First-principles data

Q: What does HSE give for F incorporated on the O sublattice in ordered Hf₀.₅Zr₀.₅O₂ (space group Pc) (chemically ordered alloy, most stable configuration at every charge state) (remark: the supercell may bias an open shell's anisotropy; a charge isn't stable at this strain; not checked against measurements)?
A: The change in defect formation energy at -2% biaxial strain in the (001) plane for charge state 0 is 38 meV.

Q: What does HSE give for Rh incorporated on the Si sublattice in beta-silicon nitride (most favourable atomic arrangement for each defect charge) (remark: the supercell may bias an open shell's anisotropy; a doubtful electronic state; it may have changed its form; not checked against measurements)?
A: The change in defect formation energy at -2% biaxial strain in the (001) plane for charge state 0 is 92 meV.